Tl2SnF6 [Fm-3m] / r²SCAN / atomic volume: 18 Å³/atom